Simulation summary

B3LYP-D4/C-PCM with no outer waters gives In(HO₂)₂(H₂O)₅⁺ (aq) (capped octahedral, singlet, ligand bound by 2 O, protonated at O ×2; ligand, in any protonation state: peroxide) an O–H distance for the bond involving the most positive hydrogen atom of 0.972 Å, a zero-point energy of 412.5 kJ/mol and a coordination number of In of 7.
B3LYP-D4/C-PCM with no outer waters gives aqueous [Cu(C2H2O2S)(H2O)3] (square pyramidal, doublet, ligand bound by 1 carboxyl O and 1 thiol S; ligand, in any protonation state: thioglycolate) an O–H distance for the bond involving the most positive hydrogen atom of 0.972 Å, a zero-point energy of 300.3 kJ/mol and a coordination number of Cu of 5.